First-principles data

According to r2SCAN, Ti$_4$Co$_3$Ni in R-3m has an elastic tensor component C$_{11}$ of 266 GPa, an elastic tensor component C$_{12}$ of 111 GPa, an elastic tensor component C$_{13}$ of 101 GPa, an elastic tensor component C$_{33}$ of 277 GPa, an elastic tensor component C$_{44}$ of 69.6 GPa and an elastic tensor component C$_{14}$ of -13.6 GPa.
According to r2SCAN, Ca$_2$Au$_3$Bi in Pmm2 has an elastic tensor component C$_{44}$ of 22.5 GPa, an elastic tensor component C$_{55}$ of 15.1 GPa and an elastic tensor component C$_{66}$ of 21.4 GPa.
According to r2SCAN, Sr3ZnIn2 in Cmmm has an elastic tensor component C$_{11}$ of 60.5 GPa, an elastic tensor component C$_{12}$ of 5.7 GPa, an elastic tensor component C$_{13}$ of 21.5 GPa, an elastic tensor component C$_{22}$ of 62.9 GPa, an elastic tensor component C$_{23}$ of 20.4 GPa and an elastic tensor component C$_{33}$ of 46.4 GPa.
At the r2SCAN level, Mg$_2$ZrNi$_9$ in R-3m shows an elastic tensor component C$_{11}$ of 277 GPa, an elastic tensor component C$_{12}$ of 124 GPa, an elastic tensor component C$_{13}$ of 96.2 GPa, an elastic tensor component C$_{33}$ of 297 GPa, an elastic tensor component C$_{44}$ of 68.1 GPa and an elastic tensor component C$_{14}$ of 12.0 GPa.
According to r2SCAN, ZrIrGe in Pnma has an elastic tensor component C$_{11}$ of 299 GPa, an elastic tensor component C$_{12}$ of 132 GPa, an elastic tensor component C$_{13}$ of 132 GPa, an elastic tensor component C$_{22}$ of 306 GPa, an elastic tensor component C$_{23}$ of 161 GPa and an elastic tensor component C$_{33}$ of 353 GPa.
According to r2SCAN, ZnAl in P4/nmm has an elastic tensor component C$_{11}$ of 150 GPa, an elastic tensor component C$_{12}$ of 76.5 GPa, an elastic tensor component C$_{13}$ of 47.6 GPa, an elastic tensor component C$_{33}$ of 175 GPa, an elastic tensor component C$_{44}$ of 39.3 GPa and an elastic tensor component C$_{66}$ of 38.3 GPa.
According to r2SCAN+rVV10, EuAgSb in P6$_3$/mmc has an elastic tensor component C$_{11}$ of 128 GPa, an elastic tensor component C$_{12}$ of 51.7 GPa, an elastic tensor component C$_{13}$ of 29.0 GPa, an elastic tensor component C$_{33}$ of 52.5 GPa and an elastic tensor component C$_{44}$ of 33.0 GPa.
At the r2SCAN+rVV10 level, BiSeBr (bismuth selenobromide) in Pnma shows an elastic tensor component C$_{11}$ of 32.2 GPa, an elastic tensor component C$_{12}$ of 14.0 GPa, an elastic tensor component C$_{13}$ of 20.3 GPa, an elastic tensor component C$_{22}$ of 59.2 GPa, an elastic tensor component C$_{23}$ of 15.5 GPa and an elastic tensor component C$_{33}$ of 21.7 GPa.
At the r2SCAN level, Ir$_4$Si$_5$ in P2$_1$/m shows an elastic tensor component C$_{11}$ of 349 GPa, an elastic tensor component C$_{12}$ of 164 GPa, an elastic tensor component C$_{13}$ of 123 GPa, an elastic tensor component C$_{22}$ of 341 GPa, an elastic tensor component C$_{23}$ of 132 GPa and an elastic tensor component C$_{33}$ of 440 GPa.
At the r2SCAN level, La$_2$CuSi in Amm2 shows an elastic tensor component C$_{11}$ of 102 GPa, an elastic tensor component C$_{12}$ of 28.8 GPa, an elastic tensor component C$_{13}$ of 30.7 GPa, an elastic tensor component C$_{22}$ of 89.6 GPa, an elastic tensor component C$_{23}$ of 46.4 GPa and an elastic tensor component C$_{33}$ of 67.0 GPa.
At the r2SCAN level, EuSi$_6$ in Cmcm shows an elastic tensor component C$_{44}$ of 46.3 GPa, an elastic tensor component C$_{55}$ of 65.8 GPa and an elastic tensor component C$_{66}$ of 56.2 GPa.
At the r2SCAN level, CaRh$_2$GaGe in I4mm shows an elastic tensor component C$_{11}$ of 170 GPa, an elastic tensor component C$_{12}$ of 83.2 GPa, an elastic tensor component C$_{13}$ of 76.0 GPa, an elastic tensor component C$_{33}$ of 150 GPa, an elastic tensor component C$_{44}$ of 47.8 GPa and an elastic tensor component C$_{66}$ of 78.1 GPa.
According to r2SCAN, PdTiF$_6$ in R-3 has an elastic tensor component C$_{15}$ of -10.8 GPa.
According to r2SCAN, Ti$_3$VNi$_2$ in Pmma has an elastic tensor component C$_{11}$ of 210 GPa, an elastic tensor component C$_{12}$ of 117 GPa, an elastic tensor component C$_{13}$ of 114 GPa, an elastic tensor component C$_{22}$ of 219 GPa, an elastic tensor component C$_{23}$ of 104 GPa and an elastic tensor component C$_{33}$ of 216 GPa.
According to r2SCAN, Ba8Zn2In3 in P2/m has an elastic tensor component C$_{46}$ of -3.0 GPa.
At the r2SCAN+rVV10 level, GaPSe$_2$S$_2$ in P1 shows an elastic tensor component C$_{11}$ of 49.7 GPa, an elastic tensor component C$_{12}$ of 3.2 GPa, an elastic tensor component C$_{13}$ of 27.5 GPa, an elastic tensor component C$_{22}$ of 48.8 GPa, an elastic tensor component C$_{23}$ of 28.3 GPa and an elastic tensor component C$_{33}$ of 48.6 GPa.
According to r2SCAN, Zr$_2$IrPd in P2$_1$/m has an elastic tensor component C$_{44}$ of 75.5 GPa, an elastic tensor component C$_{55}$ of 27.6 GPa, an elastic tensor component C$_{66}$ of 58.6 GPa, an elastic tensor component C$_{15}$ of 24.7 GPa, an elastic tensor component C$_{25}$ of 5.9 GPa and an elastic tensor component C$_{35}$ of -4.4 GPa.
At the r2SCAN level, ZrIr$_2$Cu in P4/mmm shows an elastic tensor component C$_{11}$ of 345 GPa, an elastic tensor component C$_{12}$ of 166 GPa, an elastic tensor component C$_{13}$ of 189 GPa, an elastic tensor component C$_{33}$ of 334 GPa, an elastic tensor component C$_{44}$ of 115 GPa and an elastic tensor component C$_{66}$ of 136 GPa.
According to r2SCAN+rVV10, C$_7$H$_{11}$MnN$_2$O$_4$P in P2$_1$ has an elastic tensor component C$_{44}$ of 11.1 GPa, an elastic tensor component C$_{55}$ of 8.1 GPa, an elastic tensor component C$_{66}$ of 20.9 GPa, an elastic tensor component C$_{15}$ of -2.1 GPa, an elastic tensor component C$_{25}$ of -4.1 GPa and an elastic tensor component C$_{35}$ of -5.6 GPa.
At the r2SCAN level, Cs$_2$NaErF$_6$ double perovskite shows an elastic tensor component C$_{11}$ of 65.6 GPa, an elastic tensor component C$_{12}$ of 25.5 GPa and an elastic tensor component C$_{44}$ of 22.2 GPa.
At the r2SCAN level, Mg$_2$HfIn$_4$ in Cmmm shows an elastic tensor component C$_{44}$ of 35.2 GPa, an elastic tensor component C$_{55}$ of 35.3 GPa and an elastic tensor component C$_{66}$ of 39.3 GPa.
At the r2SCAN+rVV10 level, C$_9$H$_8$N$_2$O$_6$ in P-1 shows an elastic tensor component C$_{24}$ of -12.2 GPa, an elastic tensor component C$_{25}$ of -6.4 GPa, an elastic tensor component C$_{26}$ of 10.6 GPa, an elastic tensor component C$_{34}$ of -4.0 GPa, an elastic tensor component C$_{35}$ of -0.4 GPa and an elastic tensor component C$_{36}$ of 4.3 GPa.
According to r2SCAN, Cu$_2$InTeS$_2$ in Cc has an elastic tensor component C$_{44}$ of 12.6 GPa, an elastic tensor component C$_{55}$ of 19.6 GPa, an elastic tensor component C$_{66}$ of 24.0 GPa, an elastic tensor component C$_{15}$ of 9.1 GPa, an elastic tensor component C$_{25}$ of -8.2 GPa and an elastic tensor component C$_{35}$ of 2.2 GPa.
At the r2SCAN+rVV10 level, BaPb$_2$O$_2$Te in P2$_1$/m shows an elastic tensor component C$_{44}$ of 20.3 GPa, an elastic tensor component C$_{55}$ of 8.9 GPa, an elastic tensor component C$_{66}$ of 21.3 GPa, an elastic tensor component C$_{15}$ of 8.8 GPa, an elastic tensor component C$_{25}$ of -1.5 GPa and an elastic tensor component C$_{35}$ of -3.6 GPa.
According to r2SCAN+U, Ca$_4$Mn$_3$SbO$_{12}$ in P-1 has an elastic tensor component C$_{45}$ of 0.8 GPa, an elastic tensor component C$_{46}$ of -4.4 GPa and an elastic tensor component C$_{56}$ of 6.4 GPa.
At the r2SCAN level, InSbO4 in Cmmm shows an elastic tensor component C$_{44}$ of 64.9 GPa, an elastic tensor component C$_{55}$ of 113 GPa and an elastic tensor component C$_{66}$ of 31.9 GPa.
At the r2SCAN level, Mg$_3$Au$_4$Al$_7$ in C2/m shows an elastic tensor component C$_{44}$ of 49.6 GPa, an elastic tensor component C$_{55}$ of 28.1 GPa, an elastic tensor component C$_{66}$ of 32.1 GPa, an elastic tensor component C$_{15}$ of -7.5 GPa, an elastic tensor component C$_{25}$ of 2.2 GPa and an elastic tensor component C$_{35}$ of -10.9 GPa.
At the r2SCAN+rVV10 level, ZnIn3AsTe4 in P1 shows an elastic tensor component C$_{45}$ of 0.2 GPa, an elastic tensor component C$_{46}$ of 0.5 GPa and an elastic tensor component C$_{56}$ of 0.5 GPa.
According to r2SCAN, Y$_6$C$_3$S$_2$ in C2/m has an elastic tensor component C$_{11}$ of 188 GPa, an elastic tensor component C$_{12}$ of 49.5 GPa, an elastic tensor component C$_{13}$ of 47.9 GPa, an elastic tensor component C$_{22}$ of 191 GPa, an elastic tensor component C$_{23}$ of 49.0 GPa and an elastic tensor component C$_{33}$ of 160 GPa.
According to r2SCAN, BaAgAuS$_2$ in Cmme has an elastic tensor component C$_{44}$ of 24.5 GPa, an elastic tensor component C$_{55}$ of 28.3 GPa and an elastic tensor component C$_{66}$ of 7.3 GPa.
At the r2SCAN level, PrB$_2$O$_4$Cl in P-1 shows an elastic tensor component C$_{24}$ of -14.0 GPa, an elastic tensor component C$_{25}$ of -2.1 GPa, an elastic tensor component C$_{26}$ of -4.8 GPa, an elastic tensor component C$_{34}$ of 3.2 GPa, an elastic tensor component C$_{35}$ of -0.5 GPa and an elastic tensor component C$_{36}$ of 11.2 GPa.
At the r2SCAN+rVV10 level, BiIn$_2$SbTe$_4$ in P2/m shows an elastic tensor component C$_{11}$ of 75.0 GPa, an elastic tensor component C$_{12}$ of 18.7 GPa, an elastic tensor component C$_{13}$ of 28.6 GPa, an elastic tensor component C$_{22}$ of 74.7 GPa, an elastic tensor component C$_{23}$ of 28.5 GPa and an elastic tensor component C$_{33}$ of 49.4 GPa.